First-principles data

Within r2SCAN+rVV10, initially bare InP(110), after adsorbing 4.1 HBr per nm² (1.47 nm² cell) (remark: from a provisional projection) is found to have a mean ICOHP of the intact back bonds to In before the modification (surface P bonded to 1 H of the added atoms) of -4.80 eV and a mean ICOHP of the intact back bonds to In after the modification (surface P bonded to 1 H of the added atoms) of -4.45 eV. Within r2SCAN+rVV10, HF adsorbed at 4.5 nm⁻² on fluorinated bixbyite In2O3(111) bearing 3.4 bridge-bonded F per nm² (lateral cell area of 1.78 nm²) (remark: a rebuilt layer, which a real surface needn't reach; from a provisional projection) is found to have a mean ICOHP of the intact back bonds to In before the modification (lifted surface O bonded to 2 H of the added atoms) of -4.10 eV and a mean ICOHP of the intact back bonds to In after the modification (lifted surface O bonded to 2 H of the added atoms) of -3.17 eV.